| compound | space group | method | remark | E<sub>form</sub> [eV per atom] |
|---|---|---|---|---|
| PbCd3Se2S2 | C2 | LAK | doubtful: it includes the strain energy of another functional's geometry | -0.78 |
| HfZrRh<sub>4</sub> | No. 216 | MACE-MPA-0 (machine-learned potential) | - | -0.62 |
| Mg<sub>2</sub>HgZn<sub>2</sub>Te<sub>5</sub> | No. 160 | optB88-vdW | doubtful: it includes the strain energy of another functional's geometry | -0.55 |
| K<sub>2</sub>AgIrH<sub>6</sub> | No. 164 | r2SCAN meta-GGA | - | -0.34 |
| TiGaSi | No. 63 | PET-OMAD-S (machine-learned potential) | - | -0.59 |
| CaSiO2S | P4mm | DFT (PBEsol) | - | -2.32 |
| PdNiSi<sub>2</sub> | No. 26 | r²SCAN-L | - | -0.39 |
| Ta<sub>8</sub>Ni<sub>3</sub>C | No. 89 | DFT-LDA | doubtful: it includes the strain energy of another functional's geometry | -0.18 |
| Ge<sub>3</sub>Pb<sub>11</sub> | No. 160 | r2SCAN meta-GGA | - | 0.22 |
| Zr2TiSb | P4/mmm | r2SCAN meta-GGA | - | -0.44 |
| Pd<sub>3</sub>O<sub>4</sub> | No. 65 | DFT (PBEsol) | doubtful: two programs disagree under PBEsol | -0.24 |
| ScZnIn<sub>2</sub> | No. 123 | optB86b-vdW | - | -0.34 |